DFT results

We ran r2SCAN on AcHg2 [No. 191] and found that its formation energy is -0.57 eV per atom. When Cl2Tl(1 0 1) [No. 88] is calculated with r2SCAN, the surface energy is 0.11 J/m². When Sc2RhAl [Fm-3m] (spin-orbit: if heavy) is calculated with isotropic Eliashberg theory in r²SCAN, the superconducting temperature by isotropic Eliashberg theory in r2SCAN, with any correction for spin-orbit coupling is 0.1 K. When the (001) surface of Sr2Ag5Cd5 [Cmmm] is calculated with r2SCAN, the surface energy is 0.83 J/m². We ran Boltzmann equation in r²SCAN+rVV10 on AgBi2ClSe3 [No. 11] and found that its mean width of the phonons, as a share of their frequency, at 300 K by the Boltzmann equation in r2SCAN is 8.87 %. When LiO8Sb3 [No. 14] is calculated with HSE06, the calculated band gap is 3.18 eV. When CrZrO4 [C2/c] is calculated with r²SCAN+U, the magnetic moment is 0.00 μB per atom. We ran HSE06 on LaMoO4 [C2/c] and found that its calculated band gap is 1.43 eV. We ran r2SCAN on Ba7Ir6O19 [No. 12] and found that its density is 8.65 g/cm³, its energy above competing phases is 1 meV/atom and its cohesive energy is 5.37 eV/atom. When hexagonal neodymium oxide is calculated with r²SCAN+rVV10, the formation energy is -3.67 eV per atom. In experiments on it, the formation enthalpy is -1809 kJ/mol, or -3.7498 eV/atom (A-type, 298 K). When Cd2P4SiSn [No. 82] is calculated with r2SCAN, the density is 4.41 g/cm³ and the energy above competing phases is 4 meV/atom. When TiVSnC [P-3m1] is calculated with the bands' velocities (r²SCAN, with PBEsol's spin-orbit correction), the plasma energy in r2SCAN is 3.96 eV.